| Crystal | System | Method | Remark | Result |
|---|---|---|---|---|
| two-atom system of uncharged F and Ba in free space | lowest-energy spin-unrestricted solution found | scalar-relativistic r2SCAN | - | net number of unpaired spins (1.8 Å apart) 1 |
| antipolar Pbca-ZrO2 with 6.25% of the host cations replaced by silicon | lattice-matched to the polar phase's (111) plane under -1% biaxial strain, own minimum-energy orientation, cation disorder from a single Zr30Si2O64 SQS | r2SCAN+rVV10 | not checked against measurements | energy relative to the polar Pca21 film 15.7 meV per formula unit |
| hydrolytic cleavage of the silicon–oxygen bond of the SiO2 model compound Si(OSiH3)2Cl-OSiH3 by H2O in an aqueous medium | extra explicit H2O: 3, medium: pure water, mechanism: associative | ωB97M-V/C-PCM//B3LYP-D4 | this method missed its lab check | Gibbs energy of the fourth transition state relative to the separated reactants (Si-O breaks, 25 °C) 58.9 kJ/mol; Gibbs energy of the product complex relative to the separated reactants (25 °C) 33.1 kJ/mol |
| first intermediate in the aqueous cleavage of the Si-O bond of Si(CH=CH2)(OH)2-OSiH3 (a cluster model of a low-k film or a silane's monolayer) by water (helped by H3PO4) | 3 further explicit waters, etchant at 1 mol/L, associative path; at this point: adduct | B3LYP-D4/C-PCM | - | Si-O distance (bond to the leaving group) 1.742 Å |